{"formula": "amorphous SiO2 with 4.1 OH per nm²", "case": "reaction O-H* + BCl3 → O-BCl2* + HCl (first ligand exchange), 1.45 nm² cell", "xc": "transition-state theory on r2SCAN+rVV10", "remark": "this method missed its lab check on barriers; one patch of a glass that a learned potential made", "log10 k_ads→TS (k in s⁻¹) at 100 °C": 9.3, "log10 k_ads→TS (k in s⁻¹) at 200 °C": 10.1, "log10 k_ads→TS (k in s⁻¹) at 300 °C": 10.6, "log10 k_ads→TS (k in s⁻¹) at 400 °C": 10.9}
{"formula": "Si(111), with one H on each top Si atom", "case": "etch step (*Si)SiI3 → *SiI + SiI2(g) (SiI2 leaving), 1.15 nm² cell", "xc": "transition-state theory on HSE06-D3(BJ)//r2SCAN+rVV10 with a CCSD(T) cluster correction", "remark": "r2SCAN+rVV10 missed its lab check on barriers", "barrier-crossing rate constant at 25 °C, expressed as log10(k/s⁻¹)": -14.5, "barrier-crossing rate constant at 250 °C, expressed as log10(k/s⁻¹)": -2.7, "barrier-crossing rate constant at 600 °C, expressed as log10(k/s⁻¹)": 3.6}